{"formula": "ZB GaAs", "case": "substitutional silver on the gallium site (AgGa), charge -1, spin 1/2, about C1 symmetry, nucleus: As with 3 Ga at 2.40 to 2.43 Å and 1 Ag at 2.51 Å, 4.09 Å from the atom with the most spin", "xc": "r2SCAN on HSE06 geometries", "remark": "sensitive to the k-mesh", "⁷⁵As NQCC [MHz]": -77.9, "N↑ − N↓ in the atom's Voronoi cell [electrons]": 0.053}